DFT results

* CHC on O-precovered Mo(110) (14.3 O/nm²), slab cell with a surface area of 1.12 nm²: rev-vdW-DF2 (remark: the surface itself rearranges; the layer rearranges into a higher form than its reference, and a lower one may exist; the search may have missed a lower arrangement of the layer) smallest bond length between C of the adsorbate and Mo of the surface 2.02 Å, internal C-C bond length of the adsorbate 1.30 Å, length of the C–H bond in the adsorbed state 1.09 Å